kesterite copper zinc tin sulfide by OFR2 → calculated E_LUMO − E_HOMO 0.234 eV
InAl5As6 in R3, neutral As vacancy (site 4 of 4), 24-atom cell by MS1 → calculated E_LUMO − E_HOMO 0.000 eV
ordered YSc1.5In1.5N4 in P-4m2, O atom occupying a N lattice site (next to 2 In, 2 Sc and 2 Y), 1/16 substitution by vdW-DF2 → calculated E_LUMO − E_HOMO 0.000 eV
MnFe2Al in I4/mmm, Cr substituting for Fe, 1 in 16 by LDA (remark: doubtful: the moment doesn't fit the electron count, so bands are partly filled on this k-mesh) → calculated E_LUMO − E_HOMO 0.000 eV
MgAl2Se4 in I-42m, P atom occupying a Se lattice site, 1/20 substitution by PBE0 → calculated E_LUMO − E_HOMO 2.487 eV, total spin magnetic moment of the cell 1 Bohr magnetons, maximum spin magnetic moment on a single atom 0.469 Bohr magnetons
SnGe2Si9 in R3, N atom occupying a Ge lattice site (site 2 of 2), 1/8 substitution by LDA → calculated E_LUMO − E_HOMO 0.019 eV
ordered Cd0.25Zn0.75S0.75Se0.25 in Pma2, neutral vacancy on the Zn sublattice (next to 2 S and 2 Se), supercell size: 32 atoms by HSE → calculated E_LUMO − E_HOMO 0.000 eV
CdZn6Se3Te4 in Cm, Bi atom occupying a Te lattice site (site 2 of 4), 1/12 substitution by r2SCAN+D3(BJ) (remark: doubtful: the moment doesn't fit the electron count, so bands are partly filled on this k-mesh) → calculated E_LUMO − E_HOMO 0.000 eV
tetragonal PTO, vanadium atom occupying a Ti lattice site, 25% V doping by PBEsol+SOC → calculated E_LUMO − E_HOMO 0.624 eV
ZnFePO5 in P-1, As atom occupying a P lattice site, 1/4 substitution by HISS → calculated E_LUMO − E_HOMO 4.487 eV, total spin magnetic moment of the cell 0.000 Bohr magnetons, maximum spin magnetic moment on a single atom 4.181 Bohr magnetons
kesterite Cu2ZnGeTe4, Ta atom occupying a Zn lattice site, 1/4 substitution by r²SCAN → calculated E_LUMO − E_HOMO 0.000 eV
BaMgBiH in P3m1, neutral H vacancy, 32-atom cell by r2SCANh → calculated E_LUMO − E_HOMO 0.972 eV, total spin magnetic moment of the cell 1 Bohr magnetons, maximum spin magnetic moment on a single atom 0.119 Bohr magnetons
Ca3CoMnO6 in R-3c by HSE → calculated E_LUMO − E_HOMO 3.374 eV, maximum spin magnetic moment on a single atom 2.894 Bohr magnetons
K3VO8 in I-42m, W atom occupying a vanadium lattice site, 1/4 substitution by DD-PBE0 → calculated E_LUMO − E_HOMO 3.335 eV, total spin magnetic moment of the cell 1 Bohr magnetons, maximum spin magnetic moment on a single atom 0.930 Bohr magnetons
WSTe in Cm, Cl atom occupying a Te lattice site (site 2 of 4), 12.5% Cl doping by HSE → calculated E_LUMO − E_HOMO 0.000 eV
cotunnite-type calcium fluoride, Ti atom occupying a Ca lattice site, 1/8 substitution by DSH → calculated E_LUMO − E_HOMO 6.793 eV, total spin magnetic moment of the cell 2 Bohr magnetons, maximum spin magnetic moment on a single atom 1.746 Bohr magnetons
Mg2SiGeO6 in P1, neutral Mg vacancy (4-fold site), 30-atom cell by GGA-PBEsol → calculated E_LUMO − E_HOMO 0.463 eV
Cd9Hg6TeSe14 in Cm by GGA-PBEsol → calculated E_LUMO − E_HOMO 0.000 eV
Ta3Nb3AsP5 in Cm by GGA-PBEsol → calculated E_LUMO − E_HOMO 0.000 eV
ordered Cd0.125Hg0.5Zn0.375Te in Cmm2, neutral native Hg interstitial, supercell size: 32 atoms by HSE → calculated E_LUMO − E_HOMO 0.000 eV
In6GaP3As4 in R3m, Ge atom occupying an In lattice site (site 3 of 6), 5.56% Ge doping by GGA-PBEsol → calculated E_LUMO − E_HOMO 0.000 eV
ordered HgS0.2Se0.2Te0.6 in Cm, Cl atom occupying a Te lattice site (site 3 of 3), 1/9 substitution by HSE → calculated E_LUMO − E_HOMO 0.000 eV
ScInN2 in C2/c, neutral N interstitial, 32-atom cell by DD-r2SCANH → calculated E_LUMO − E_HOMO 1.074 eV, total spin magnetic moment of the cell 1 Bohr magnetons, maximum spin magnetic moment on a single atom 0.261 Bohr magnetons
KVS2O8 in R-3 by HSE → calculated E_LUMO − E_HOMO 3.349 eV, maximum spin magnetic moment on a single atom 1.684 Bohr magnetons